Calculated properties

Within r2SCAN, NiCd4 in Im-3m is found to have a phonon-limited resistivity at 300 K along the most conductive direction (r2SCAN) of 22.81 micro-ohm cm, a ratio of the largest to the smallest principal resistivity calculated with r2SCAN of 1, an electrical resistivity due to phonon scattering at 77 K, calculated with Ziman's formula and the r2SCAN functional of 4.69 micro-ohm cm, a r2SCAN relative temperature coefficient of the electron-phonon resistivity, d(ln ρ)/dT, at 300 K of 0.35 % per K, a Drude relaxation time at 300 K (r2SCAN) of 24.1 fs and a plasma energy ħω_p (r2SCAN) of 2.98 eV.

ordered Cs₀.₅K₀.₅SnP in P6₃/mmc was studied in r2SCAN with spin-orbit coupling, where its valence-band-edge spin splitting calculated with r²SCAN equals 0.000 meV, its αR (VBM, r2SCAN) equals 0.00 eV Å, its CB-edge spin splitting Δc from r2SCAN equals 0.000 meV, its αR (CBM, r2SCAN) equals 0.00 eV Å and its valley splitting at the valence band maximum (r2SCAN) equals 0.000 meV.